Calculated properties

In experiments on NiBi (P63/mmc), the formation enthalpy is -7.7 kJ/mol (hexagonal, 298 K). At the DFT-PBEsol level, NiAs-type NiBi (No. 194) shows an E_f of -0.05 eV/atom.
According to r²SCAN+rVV10, the (001) surface of CsSrCl3 (Pnma) has an E_surf of 0.35 J m-2.